Relaxed structures from a DFT study of these cases, among others:
- the reaction HF(g) → HF(surface, split or whole) on Ge(110), with one H on each top Ge atom, after adsorbing 0.7 HF per nm²
- the removal of one surface atom as GeHF(g) on Ge(110), with one H on each top Ge atom, after adsorbing 0.7 HF per nm²
- the removal of one surface atom as GeH(g) on Ge(110), with one H on each top Ge atom
- the reaction HF(g) → HF(surface, split or whole) on Ge(110), with one H on each top Ge atom, after adsorbing 1.5 HF per nm²
- the removal of one surface atom as GeHF2(g) on Ge(110), with one H on each top Ge atom, after adsorbing 1.5 HF per nm²
- the removal of one surface atom as GeF2(g) on Ge(110), with one H on each top Ge atom, after adsorbing 1.5 HF per nm²
- the reaction HF(g) → HF(surface, split or whole) on Ge(110), with one H on each top Ge atom, after adsorbing 2.2 HF per nm²
- the removal of one surface atom as GeF3(g) on Ge(110), with one H on each top Ge atom, after adsorbing 2.2 HF per nm²

They can include metastable forms and reference structures, such as a clean host or a free molecule. Learned potentials proposed many of the starting structures, and made any amorphous part.

The surface at one coverage (1 F, 60 Ge and 25 H atoms), relaxed in r2SCAN+rVV10 with the first 24 atoms held:
86
Lattice="11.9997 0 0 0 11.3135 0 0 0 30" pbc="T T F"
H 2 0.518 2
H 6 0.518 2
H 10 0.518 2
H 0 3.724 2
H 4 3.724 2
H 8 3.724 2
H 2 6.175 2
H 6 6.175 2
H 10 6.175 2
H 0 9.381 2
H 4 9.381 2
H 8 9.381 2
Ge 2 1.414 3.253
Ge 6 1.414 3.253
Ge 10 1.414 3.253
Ge 0 2.828 3.253
Ge 4 2.828 3.253
Ge 8 2.828 3.253
Ge 2 7.071 3.253
Ge 6 7.071 3.253
Ge 10 7.071 3.253
Ge 0 8.485 3.253
Ge 4 8.485 3.253
Ge 8 8.485 3.253
Ge 2.003 0 5.231
Ge 9.997 0 5.231
Ge 0 4.247 5.229
Ge 4.004 4.245 5.232
Ge 7.997 4.245 5.232
Ge 2.002 5.653 5.235
Ge 6 5.657 5.232
Ge 9.999 5.653 5.235
Ge 0 9.909 5.218
Ge 4.001 9.901 5.231
Ge 8 9.901 5.231
Ge 6 11.311 5.231
Ge 2.006 1.426 7.212
Ge 6.001 1.405 7.226
Ge 9.996 1.425 7.212
Ge 0.001 2.83 7.214
Ge 4.009 2.831 7.222
Ge 7.993 2.831 7.222
Ge 2.001 7.075 7.223
Ge 6.001 7.07 7.224
Ge 10 7.075 7.223
Ge 0.001 8.482 7.187
Ge 4.001 8.484 7.219
Ge 8 8.484 7.219
Ge 0.001 9.961 9.114
Ge 2.012 0.021 9.204
Ge 9.99 0.021 9.204
Ge 0.001 4.237 9.206
Ge 4 4.251 9.211
Ge 8.003 4.251 9.211
Ge 1.99 5.657 9.213
Ge 6.001 5.665 9.222
Ge 10.012 5.657 9.214
Ge 3.988 9.896 9.21
Ge 8.014 9.896 9.21
Ge 6.001 11.293 9.216
H 0.002 9.033 10.351
Ge 2 1.44 11.182
Ge 6.002 1.422 11.172
Ge 10.003 1.439 11.182
Ge 0.002 2.823 11.186
Ge 4.008 2.81 11.177
Ge 7.996 2.81 11.177
Ge 6.001 7.118 11.181
Ge 3.976 8.477 11.188
Ge 8.026 8.478 11.189
Ge 2.118 6.901 11.307
Ge 9.885 6.901 11.307
H 2.567 5.843 12.336
H 9.436 5.845 12.337
Ge 0.002 7.647 12.286
H 1.997 0.531 12.426
H 6.002 0.54 12.434
H 10.006 0.531 12.426
H 0.001 3.73 12.431
H 4.026 3.685 12.443
H 7.977 3.685 12.442
H 6.001 6.225 12.436
H 3.982 9.377 12.438
H 8.02 9.378 12.439
H 0.003 9.113 12.75
F 0.001 6.758 13.809

The surface at one coverage (2 F, 60 Ge and 26 H atoms), relaxed in r2SCAN+rVV10 with the first 24 atoms held:
88
Lattice="11.9997 0 0 0 11.3135 0 0 0 30" pbc="T T F"
H 2 0.518 2
H 6 0.518 2
H 10 0.518 2
H 0 3.724 2
H 4 3.724 2
H 8 3.724 2
H 2 6.175 2
H 6 6.175 2
H 10 6.175 2
H 0 9.381 2
H 4 9.381 2
H 8 9.381 2
Ge 2 1.414 3.253
Ge 6 1.414 3.253
Ge 10 1.414 3.253
Ge 0 2.828 3.253
Ge 4 2.828 3.253
Ge 8 2.828 3.253
Ge 2 7.071 3.253
Ge 6 7.071 3.253
Ge 10 7.071 3.253
Ge 0 8.485 3.253
Ge 4 8.485 3.253
Ge 8 8.485 3.253
Ge 2.003 0.002 5.231
Ge 6 0.002 5.242
Ge 9.999 0.003 5.244
Ge 4.002 4.241 5.236
Ge 7.998 4.239 5.237
Ge 11.997 4.242 5.232
Ge 1.999 5.648 5.229
Ge 6 5.655 5.237
Ge 9.998 5.654 5.23
Ge 0.004 9.908 5.229
Ge 4 9.902 5.231
Ge 7.999 9.904 5.232
Ge 1.999 1.412 7.226
Ge 5.998 1.415 7.247
Ge 9.999 1.415 7.247
Ge 0 2.826 7.223
Ge 3.999 2.828 7.233
Ge 8 2.83 7.237
Ge 1.997 7.057 7.222
Ge 5.996 7.073 7.23
Ge 10.011 7.093 7.203
Ge 0.012 8.491 7.214
Ge 3.991 8.475 7.212
Ge 7.998 8.489 7.221
Ge 1.986 0.004 9.222
Ge 4.009 4.239 9.229
Ge 11.988 4.241 9.21
Ge 8.024 4.319 9.171
Ge 2 5.638 9.215
Ge 5.997 5.675 9.235
Ge 10.024 5.694 9.188
Ge 3.972 9.882 9.204
Ge 8.007 9.891 9.225
Ge 11.996 9.89 9.213
Ge 5.983 11.269 9.222
Ge 9.999 11.311 9.243
H 8.091 3.478 10.455
Ge 5.838 1.302 11.246
Ge 1.97 1.44 11.19
Ge 3.953 2.812 11.206
Ge 11.993 2.83 11.189
Ge 1.995 7.062 11.185
Ge 5.999 7.105 11.215
Ge 10.016 7.08 11.184
Ge 0.013 8.461 11.191
Ge 3.978 8.461 11.18
Ge 8.019 8.462 11.194
Ge 10.225 1.196 11.354
H 7.114 2.115 11.448
H 8.92 1.777 11.885
H 10.708 0.152 12.371
H 1.947 0.548 12.438
H 0.017 3.718 12.445
H 2.002 6.175 12.444
H 10.005 6.16 12.419
H 3.92 9.373 12.421
H 8.062 9.373 12.436
H 3.987 3.683 12.472
H 5.995 6.204 12.463
H 0.037 9.336 12.455
Ge 5.701 0.16 13.385
H 6.032 10.021 13.732
F 4.103 0.435 14.015
F 6.688 1.122 14.443

A gas (2 F, 1 Ge and 1 H atoms, net moment 1 μB), relaxed in r2SCAN+rVV10:
4
pbc="F F F"
Ge 0.08 -0.153 -0.468
H 1.245 -0.733 0.392
F 0.069 1.557 -0.2
F -1.393 -0.671 0.277

The surface at one coverage (3 F, 60 Ge and 27 H atoms), relaxed in r2SCAN+rVV10 with the first 24 atoms held:
90
Lattice="11.9997 0 0 0 11.3135 0 0 0 30" pbc="T T F"
H 2 0.518 2
H 6 0.518 2
H 10 0.518 2
H 0 3.724 2
H 4 3.724 2
H 8 3.724 2
H 2 6.175 2
H 6 6.175 2
H 10 6.175 2
H 0 9.381 2
H 4 9.381 2
H 8 9.381 2
Ge 2 1.414 3.253
Ge 6 1.414 3.253
Ge 10 1.414 3.253
Ge 0 2.828 3.253
Ge 4 2.828 3.253
Ge 8 2.828 3.253
Ge 2 7.071 3.253
Ge 6 7.071 3.253
Ge 10 7.071 3.253
Ge 0 8.485 3.253
Ge 4 8.485 3.253
Ge 8 8.485 3.253
Ge 2.004 0.002 5.233
Ge -0.001 4.244 5.238
Ge 4.002 4.24 5.238
Ge 7.994 4.243 5.231
Ge 2.001 5.653 5.234
Ge 5.997 5.658 5.236
Ge 9.997 5.654 5.232
Ge 0.006 9.904 5.23
Ge 4.002 9.902 5.232
Ge 7.995 9.901 5.233
Ge 9.998 11.306 5.222
Ge 6 0.006 5.251
Ge 2.009 1.415 7.229
Ge 9.989 1.409 7.201
Ge 4.008 2.831 7.238
Ge 7.997 2.833 7.222
Ge 11.995 2.807 7.223
Ge 2.002 7.066 7.226
Ge 5.998 7.072 7.231
Ge 10.009 7.089 7.208
Ge 0.009 8.493 7.222
Ge 3.998 8.484 7.22
Ge 7.997 8.488 7.225
Ge 6.002 1.408 7.269
Ge 4.014 4.238 9.237
Ge 8.017 4.298 9.166
Ge 11.971 4.263 9.186
Ge 2.003 5.647 9.224
Ge 6.002 5.674 9.235
Ge 9.999 5.697 9.204
Ge 3.991 9.889 9.214
Ge 7.994 9.883 9.229
Ge 11.989 9.897 9.221
Ge 1.987 11.303 9.213
Ge 9.986 11.29 9.163
Ge 5.991 11.287 9.271
H 9.982 0.906 10.388
H 8.078 3.435 10.429
Ge 2.055 1.402 11.194
Ge 4.063 2.786 11.2
Ge 1.997 7.088 11.188
Ge 6.012 7.101 11.216
Ge 10.018 7.078 11.2
Ge 0.002 8.476 11.198
Ge 3.993 8.46 11.18
Ge 8.029 8.464 11.206
Ge 5.947 1.256 11.348
Ge 0.303 3.083 11.3
H 7.257 2.039 11.436
H 0.846 4.158 12.263
H 10.03 6.158 12.432
H 0.008 9.376 12.446
H 3.932 9.358 12.428
H 8.086 9.372 12.442
H 1.979 0.535 12.46
H 3.993 3.666 12.462
H 2.011 6.223 12.46
H 5.998 6.195 12.461
F 9.054 3.451 12.711
F 9.794 0.861 12.786
Ge 10.468 2.454 12.769
Ge 5.663 0.202 13.514
H 6.21 10.098 13.605
H 4.179 0.18 13.869
F 10.99 2.634 14.402
H 6.4 1.101 14.502

The surface at one coverage (4 F, 60 Ge and 28 H atoms), relaxed in r2SCAN+rVV10 with the first 24 atoms held:
92
Lattice="11.9997 0 0 0 11.3135 0 0 0 30" pbc="T T F"
H 2 0.518 2
H 6 0.518 2
H 10 0.518 2
H 0 3.724 2
H 4 3.724 2
H 8 3.724 2
H 2 6.175 2
H 6 6.175 2
H 10 6.175 2
H 0 9.381 2
H 4 9.381 2
H 8 9.381 2
Ge 2 1.414 3.253
Ge 6 1.414 3.253
Ge 10 1.414 3.253
Ge 0 2.828 3.253
Ge 4 2.828 3.253
Ge 8 2.828 3.253
Ge 2 7.071 3.253
Ge 6 7.071 3.253
Ge 10 7.071 3.253
Ge 0 8.485 3.253
Ge 4 8.485 3.253
Ge 8 8.485 3.253
Ge 1.998 0.003 5.243
Ge 10.004 0 5.238
Ge 0.003 4.239 5.237
Ge 3.999 4.241 5.233
Ge 7.999 4.25 5.227
Ge 1.998 5.655 5.238
Ge 5.998 5.652 5.226
Ge 10.004 5.657 5.239
Ge 0.004 9.898 5.234
Ge 3.997 9.899 5.235
Ge 7.998 9.908 5.224
Ge 5.998 11.308 5.224
Ge 6.006 1.397 7.217
Ge 9.988 1.437 7.219
Ge -0.001 2.83 7.235
Ge 4.008 2.808 7.212
Ge 7.99 2.833 7.21
Ge 2.002 7.07 7.236
Ge 6.006 7.057 7.218
Ge 9.989 7.102 7.214
Ge 0.002 8.495 7.234
Ge 4.009 8.47 7.219
Ge 7.989 8.492 7.205
Ge 2.003 1.408 7.251
Ge 9.982 0.04 9.208
Ge 4.029 4.205 9.204
Ge 8.022 4.237 9.203
Ge 11.95 4.32 9.169
Ge 2.024 5.601 9.2
Ge 6.013 5.637 9.207
Ge 9.973 5.717 9.208
Ge 4.014 9.88 9.208
Ge 8.021 9.887 9.2
Ge 11.973 9.972 9.177
Ge 2.025 11.294 9.247
Ge 6.018 11.29 9.206
H 11.859 3.5 10.462
H 11.872 9.127 10.452
Ge 2.129 1.375 11.24
Ge 6.04 1.416 11.159
H 0.905 2.276 11.203
Ge 4.071 2.798 11.188
Ge 8.007 2.818 11.185
Ge 2.134 7.036 11.158
Ge 6.028 7.064 11.172
Ge 4.074 8.468 11.194
Ge 7.989 8.476 11.187
Ge 9.793 1.206 11.335
Ge 9.776 6.867 11.347
H 0.847 7.827 11.303
H 11.105 1.792 11.844
H 11.077 7.463 11.87
H 9.339 0.144 12.346
H 9.32 5.794 12.344
H 6.046 0.529 12.418
H 4.131 3.693 12.432
H 7.944 3.691 12.447
H 6.029 6.182 12.432
H 7.927 9.357 12.444
H 4.075 9.329 12.464
F 1.363 9.811 12.757
F 1.438 4.11 13.04
Ge 2.003 5.746 13.203
Ge 1.911 0.091 13.274
H 3.207 11.137 14.037
F 3.47 5.558 14.093
H 0.8 0.585 14.197
F 0.908 6.39 14.364

The surface at one coverage (6 F, 60 Ge and 30 H atoms), relaxed in r2SCAN+rVV10 with the first 24 atoms held:
96
Lattice="11.9997 0 0 0 11.3135 0 0 0 30" pbc="T T F"
H 2 0.518 2
H 6 0.518 2
H 10 0.518 2
H 0 3.724 2
H 4 3.724 2
H 8 3.724 2
H 2 6.175 2
H 6 6.175 2
H 10 6.175 2
H 0 9.381 2
H 4 9.381 2
H 8 9.381 2
Ge 2 1.414 3.253
Ge 6 1.414 3.253
Ge 10 1.414 3.253
Ge 0 2.828 3.253
Ge 4 2.828 3.253
Ge 8 2.828 3.253
Ge 2 7.071 3.253
Ge 6 7.071 3.253
Ge 10 7.071 3.253
Ge 0 8.485 3.253
Ge 4 8.485 3.253
Ge 8 8.485 3.253
Ge -0.001 4.245 5.234
Ge 3.999 4.245 5.233
Ge 8.001 4.248 5.228
Ge 2 5.658 5.241
Ge 5.999 5.657 5.239
Ge 10 5.66 5.242
Ge 0.001 9.899 5.226
Ge 3.999 9.899 5.23
Ge 7.999 9.896 5.232
Ge 2 11.309 5.231
Ge 6 11.308 5.229
Ge 9.998 11.306 5.226
Ge 2.003 1.399 7.228
Ge 6.003 1.416 7.212
Ge 9.995 1.405 7.212
Ge 0.001 2.804 7.202
Ge 3.999 2.812 7.206
Ge 8.001 2.821 7.201
Ge 2.001 7.103 7.225
Ge 5.997 7.092 7.226
Ge 10.002 7.084 7.238
Ge 4.005 8.511 7.239
Ge 8.001 8.496 7.236
Ge 11.994 8.502 7.224
Ge 1.992 5.566 9.132
Ge 1.999 0.014 9.238
Ge 6.001 0.049 9.224
Ge 10.001 0.017 9.211
Ge 4.007 4.186 9.218
Ge 8.001 4.22 9.193
Ge 11.977 4.192 9.2
Ge 5.99 5.605 9.165
Ge 9.995 5.618 9.194
Ge 0 9.945 9.177
Ge 4.014 9.956 9.201
Ge 7.988 9.958 9.186
H 11.99 9.058 10.422
H 4.055 9.074 10.456
H 7.965 9.088 10.456
Ge 1.991 1.399 11.24
Ge 6.003 1.435 11.233
Ge 9.989 1.447 11.173
Ge 0.005 2.801 11.2
Ge 3.983 2.799 11.226
Ge 7.994 2.83 11.183
Ge 2.064 6.656 11.314
Ge 6.083 6.667 11.35
F 0.034 6.778 11.336
F 3.931 6.665 11.409
Ge 10.098 6.712 11.359
F 7.958 6.681 11.465
H 9.961 8.21 11.546
F 2.015 8.318 11.805
H 5.925 8.069 11.914
H 9.981 0.543 12.416
H 8.035 3.732 12.424
H 11.989 3.724 12.428
H 3.963 3.711 12.455
F 5.963 5.454 12.582
H 10.057 5.847 12.604
H 11.43 9.622 12.599
F 1.926 5.696 12.738
H 5.745 9.944 12.951
H 3.327 10.426 13.048
Ge 2.129 0.039 13.248
Ge 6.26 0.043 13.207
H 7.749 11.281 13.54
Ge 0.182 10.071 13.842
H 5.512 0.653 14.385
H 2.48 1.013 14.377
H 0.602 8.849 14.649
H 11.246 10.937 14.684
